{"compound": "FeMnTaGe", "space_group": "F-43m", "method": "r2SCAN", "electronic permittivity": 27.9, "ionic permittivity": 33.6, "refractive index": 5.28, "birefringence": 0.000, "reflectance below the gap": 0.464, "electronic polarisability [Å³ per formula unit]": 10.9}